Crystal, Symmetry, System, Functional, Remark, Density of states within about 0.4 eV of the Fermi level [states/eV per atom]
YZr2Pt9, P4/mmm, "Nb_Zr defect, 1-in-4 replacement", r²SCAN+SOC, -, 0.255
PtCu3, I4/mmm, -, r²SCAN+SOC, -, 0.382
famatinite Cu3SbS4, I-42m, "Ta_Sb defect, 1-in-4 replacement", GGA-PBEsol, -, 0.298
ScTiCu4Al2, P4/mmm, "neutral V_Sc defect, cell size N_atoms = 32", r²SCAN, -, 0.399
Ag5CuAl4, Pm, -, BEEF-vdW, -, 0.244
Y8P3S4, C2/m, "neutral V_Y defect (next to 3 P and 3 S), cell size N_atoms = 30", r²SCAN+SOC, -, 0.335
ordered TiPdNiIn0.5Al0.5, P-4m2, "neutral Ni_In defect, cell size N_atoms = 32", GGA-PBEsol, "doubtful: the average over energy may be far from the value at the Fermi level itself, and can even change the other way", 0.792
Pt7Sn, Fm-3m, -, r²SCAN+SOC, -, 0.910